Calculated properties

interstitial Y atom in a-SiC:H with 42% H, mean over the most stable site of each cell | HSE06 on r2SCAN geometries (remark: not checked against measurements; the glass is a bond-switching model; a charge between them is left out, as it didn't stay on the guest) | E(3+/+) - E_VBM 0.17 eV
decomposition of adsorbed Pt(CH₃)(CO) to adsorbed Pt(CO) and adsorbed CH₃ on the Pt(111) surface | harmonic transition-state theory on RPBE//rev-vdW-DF2 | log10 of the forward rate constant in s⁻¹ at 200 °C 6.2 | log10 of the forward rate constant in s⁻¹ at 300 °C 7.2 | log10 of the forward rate constant in s⁻¹ at 400 °C 8.0 | log10 kb (s⁻¹ per site, unit coverages) at 300 °C 5.6